Simulation summary

Task: estimate the r²SCAN+SOC result for a neutral interstitial boron atom (B_i) in MgAgSn (I4/mmm, #139) (pure-element reservoirs, 30-atom supercell) (remark: doubtful: it includes the strain energy of another functional's geometry).
Answer: E_f 2.4 eV

Task: estimate the r²SCAN+D3(BJ) result for an isolated sheet of AcSbOSe2 (P4/nmm, #129) (layer count 1).
Answer: electron affinity (EA) 4.9 eV

Q: What does HSE06 give for bismuth-site silicon (Si_Bi) in a sheet of SrBiSe2F (site fraction 1/4)?
A: The theoretical energy of the lowest unoccupied state relative to the highest occupied state is 0.000 eV.

Task: estimate the PET-OMat-S (machine-learned potential) result for the (010) facet of ordered Cd0.5Hg0.5S (Pmc21, #26) (21.5 Å thin film).
Answer: specific surface energy 0.2 J m-2